r²SCAN+rVV10 gives CH3N4NaO2 (P21/c) a shear modulus of 14.0 GPa, an E-modulus of 36.4 GPa, a lateral contraction ratio ν of 0.30, a crystal density of 1.97 g/cm^3, a bulk modulus of elasticity of 27.0 GPa and a Ranganathan–Ostoja-Starzewski anisotropy index of 3.6.

r2SCAN gives orthorhombic VFe₂AlB₄ (Pmmm) a shear modulus of 179 GPa, an E-modulus of 431 GPa, a lateral contraction ratio ν of 0.20, a crystal density of 5.63 g/cm^3, a bulk modulus of elasticity of 240 GPa and a Ranganathan–Ostoja-Starzewski anisotropy index of 0.09.

r2SCAN predicts that orthorhombic LiMg₃(PO₄)(P₂O₇) (Pnma) has a shear modulus of 56.2 GPa, an E-modulus of 140 GPa, a lateral contraction ratio ν of 0.25, a crystal density of 2.92 g/cm^3, a bulk modulus of elasticity of 90.4 GPa and a Ranganathan–Ostoja-Starzewski anisotropy index of 0.23.

r2SCAN gives tetragonal Mg₆In₂N (P4/mmm) a shear modulus of 35.6 GPa, an E-modulus of 88.7 GPa, a lateral contraction ratio ν of 0.24, a crystal density of 3.78 g/cm^3, a bulk modulus of elasticity of 57.8 GPa and a Ranganathan–Ostoja-Starzewski anisotropy index of 0.76.

r2SCAN predicts that tetragonal Sc₂MnInC (P4/mmm) has a shear modulus of 80.3 GPa, an E-modulus of 191 GPa, a lateral contraction ratio ν of 0.19, a crystal density of 5.34 g/cm^3, a bulk modulus of elasticity of 104 GPa and a Ranganathan–Ostoja-Starzewski anisotropy index of 0.20.

r2SCAN predicts that rhombohedral CaMgSe₂ (R-3m) has a shear modulus of 37.3 GPa, an E-modulus of 92.4 GPa, a lateral contraction ratio ν of 0.24, a crystal density of 3.98 g/cm^3, a bulk modulus of elasticity of 58.5 GPa and a Ranganathan–Ostoja-Starzewski anisotropy index of 0.01.

r2SCAN predicts that LaRuRhB2 (F222) has a shear modulus of 60.5 GPa, an E-modulus of 163 GPa, a lateral contraction ratio ν of 0.34, a crystal density of 8.00 g/cm^3, a bulk modulus of elasticity of 174 GPa and a Ranganathan–Ostoja-Starzewski anisotropy index of 0.64.

r²SCAN+rVV10 predicts that monoclinic ScHfTe₄ (P2/m) has a shear modulus of 15.3 GPa, an E-modulus of 39.1 GPa, a lateral contraction ratio ν of 0.28, a crystal density of 6.68 g/cm^3, a bulk modulus of elasticity of 29.1 GPa and a Ranganathan–Ostoja-Starzewski anisotropy index of 1.3.

r2SCAN gives tetragonal CaPd₂Zn₉ (I4₁/amd) a shear modulus of 21.0 GPa, an E-modulus of 58.8 GPa, a lateral contraction ratio ν of 0.40, a crystal density of 7.37 g/cm^3, a bulk modulus of elasticity of 95.2 GPa and a Ranganathan–Ostoja-Starzewski anisotropy index of 2.3.

r2SCAN predicts that hexagonal Sc₃Ir₂Sn₃ (P-62m) has a shear modulus of 60.2 GPa, an E-modulus of 153 GPa, a lateral contraction ratio ν of 0.27, a crystal density of 9.18 g/cm^3, a bulk modulus of elasticity of 111 GPa and a Ranganathan–Ostoja-Starzewski anisotropy index of 0.16.

r²SCAN+rVV10 predicts that monoclinic C₆H₁₆MgO₈ (P2₁/c) has a shear modulus of 8.2 GPa, an E-modulus of 22.5 GPa, a lateral contraction ratio ν of 0.36, a crystal density of 1.54 g/cm^3, a bulk modulus of elasticity of 22.7 GPa and a Ranganathan–Ostoja-Starzewski anisotropy index of 5.7.

r2SCAN gives hexagonal TaCr₂ (P6₃/mmc) a shear modulus of 87.7 GPa, an E-modulus of 237 GPa, a lateral contraction ratio ν of 0.35, a crystal density of 11.5 g/cm^3, a bulk modulus of elasticity of 260 GPa and a Ranganathan–Ostoja-Starzewski anisotropy index of 0.12. In the lab, it shows a density of 11.2 g/cm³ (C14).

r2SCAN gives tetragonal IrPtZn₂ (P4/mmm) a shear modulus of 79.9 GPa, an E-modulus of 213 GPa, a lateral contraction ratio ν of 0.34, a crystal density of 15.6 g/cm^3, a bulk modulus of elasticity of 215 GPa and a Ranganathan–Ostoja-Starzewski anisotropy index of 1.2.

r2SCAN predicts that RuGa3 (P42/mnm) has a shear modulus of 71.0 GPa, an E-modulus of 178 GPa, a lateral contraction ratio ν of 0.26, a crystal density of 7.34 g/cm^3, a bulk modulus of elasticity of 121 GPa and a Ranganathan–Ostoja-Starzewski anisotropy index of 0.38.

r²SCAN+U gives rhombohedral NiIn₂SnO₆ (R3) a shear modulus of 73.8 GPa, an E-modulus of 194 GPa, a lateral contraction ratio ν of 0.32, a crystal density of 7.03 g/cm^3, a bulk modulus of elasticity of 173 GPa and a Ranganathan–Ostoja-Starzewski anisotropy index of 0.11.

r2SCAN gives monoclinic ordered CuGaSe₀.₅S₁.₅ (C2) a shear modulus of 37.4 GPa, an E-modulus of 97.3 GPa, a lateral contraction ratio ν of 0.30, a crystal density of 4.74 g/cm^3, a bulk modulus of elasticity of 81.4 GPa and a Ranganathan–Ostoja-Starzewski anisotropy index of 0.81.

r2SCAN predicts that orthorhombic LaPd₇Cu₅ (Imm2) has a shear modulus of 50.6 GPa, an E-modulus of 137 GPa, a lateral contraction ratio ν of 0.35, a crystal density of 10.3 g/cm^3, a bulk modulus of elasticity of 151 GPa and a Ranganathan–Ostoja-Starzewski anisotropy index of 0.09.

r2SCAN gives hexagonal Ba₅Ga₃Al₂Sn (P-6m2) a shear modulus of 20.4 GPa, an E-modulus of 49.8 GPa, a lateral contraction ratio ν of 0.22, a crystal density of 4.94 g/cm^3, a bulk modulus of elasticity of 30.1 GPa and a Ranganathan–Ostoja-Starzewski anisotropy index of 0.11.

r2SCAN gives GdPtP (P-6m2) a shear modulus of 52.9 GPa, an E-modulus of 140 GPa, a lateral contraction ratio ν of 0.33, a crystal density of 10.9 g/cm^3, a bulk modulus of elasticity of 128 GPa and a Ranganathan–Ostoja-Starzewski anisotropy index of 0.26.

r²SCAN+U predicts that FeMoO4F (C2/c) has a shear modulus of 31.9 GPa, an E-modulus of 75.4 GPa, a lateral contraction ratio ν of 0.18, a crystal density of 3.87 g/cm^3, a bulk modulus of elasticity of 24.8 GPa and a Ranganathan–Ostoja-Starzewski anisotropy index of 3.5.

r2SCAN predicts that hexagonal magnesium cyanamide (MgCN₂) (P6₃/mmc) has a shear modulus of 30.4 GPa, an E-modulus of 83.2 GPa, a lateral contraction ratio ν of 0.37, a crystal density of 2.46 g/cm^3, a bulk modulus of elasticity of 96.5 GPa and a Ranganathan–Ostoja-Starzewski anisotropy index of 18.

r2SCAN gives rhombohedral Sr₃Pt₇Si₂ (R-3m) a shear modulus of 55.2 GPa, an E-modulus of 145 GPa, a lateral contraction ratio ν of 0.31, a crystal density of 12.3 g/cm^3, a bulk modulus of elasticity of 126 GPa and a Ranganathan–Ostoja-Starzewski anisotropy index of 0.28.

r2SCAN gives orthorhombic Hf₃Ru₄Ga (Pmmm) a shear modulus of 99.2 GPa, an E-modulus of 258 GPa, a lateral contraction ratio ν of 0.30, a crystal density of 13.1 g/cm^3, a bulk modulus of elasticity of 212 GPa and a Ranganathan–Ostoja-Starzewski anisotropy index of 0.18.

r2SCAN gives rhombohedral Sr₄IrO₆ (R-3c) a shear modulus of 51.5 GPa, an E-modulus of 133 GPa, a lateral contraction ratio ν of 0.29, a crystal density of 6.51 g/cm^3, a bulk modulus of elasticity of 106 GPa and a Ranganathan–Ostoja-Starzewski anisotropy index of 0.42.